Crystal & Symmetry & Method & C_abs/V of a small sphere in water (400–700 nm) [μm²/μm³] & C_abs/V of a small sphere in water (700–1350 nm) [μm²/μm³] \\
\hline
Ca2GaPd4Sb3 & No. 115 & r2SCAN & 32 & 5.9 \\
MgZrCuAu & F-43m & r2SCAN & 22 & 6.2 \\
Ca2GeNSr & No. 123 & r2SCAN & 8.3 & 17 \\
ScPt & Cmcm & r2SCAN & 16 & 7.1 \\
NbPt2Be & P4/mmm & r2SCAN & 14 & 4.4 \\
CIY & No. 12 & r²SCAN+rVV10 & 16 & 15 \\
LiSmSn & No. 186 & r2SCAN & 18 & 4.9 \\
La2Ag3Au2 & C2/m & r2SCAN & 24 & 6.5 \\